formula  space group  case  method  remark  substitution energy [eV]
tetragonal Al3B2Fe4  P4/mmm  Sn(Al) (next to 2 Al, 4 B and 8 Fe), substituted fraction x = 1/12  LDA  doubtful: it includes the strain energy of another functional's geometry  3.14
cubic BaO3Sn  Pm-3m  Lu(Sn), substituted fraction x = 1/8  r2SCAN+rVV10  -  -3.08
Ta4Ir5  I4/mmm  Ag substituting for Ir (next to 6 Ir and 6 Ta), 1 in 15  PBEsol  -  2.40
monoclinic CdHgSSe  Cm  As(S) (site 1 of 4), substituted fraction x = 1/8  PBEsol  -  1.63
keithconnite (Pd20Te7)  -  B(Te) (12-fold site), substituted fraction x = 1/7  mBEEF  doubtful: it includes the strain energy of another functional's geometry  1.98
trigonal AuCu2InSn4  P-3m1  Pd(Cu), substituted fraction x = 1/8  vdW-DF-cx  doubtful: it includes the strain energy of another functional's geometry  -1.08
Ta3GeN  Cmcm  As substituting for Ge, 1 in 6  r²SCAN  -  0.13
Sc4Ru7Ge6  Im-3m  Ir substituting for Ru (6-fold site), 1 in 14  r²SCAN  -  -0.72
orthorhombic CsKSnZn  Amm2  Ba(K), substituted fraction x = 1/8  vdW-DF3-opt2  doubtful: it includes the strain energy of another functional's geometry  -0.24
hexagonal GeInN2Ti4  P-6m2  S(N), substituted fraction x = 1/8  optB88-vdW  doubtful: it includes the strain energy of another functional's geometry  2.17
tetragonal CuGe2PtSr  I-4m2  Si(Ge), substituted fraction x = 1/10  HSE06  -  -0.17
trigonal Ga8S3Se4Te  P3m1  Pb(Ga) (site 1 of 8), substituted fraction x = 1/24  LDA  doubtful: it includes the strain energy of another functional's geometry  1.56
tetragonal Ba2MgOSr  P4/mmm  Y(Ba), substituted fraction x = 1/12  r²SCAN  -  -0.22
γ-Mg2O4Si  -  Rh(Mg), substituted fraction x = 1/8  PBEsol  -  5.88
monoclinic FO3SeY  P2_1/c  P(O) (3-fold site), substituted fraction x = 1/12  PBEsol  -  5.39
Cu3AsS4  P-43m  Si substituting for Cu, 1 in 12  PBEsol  -  -0.47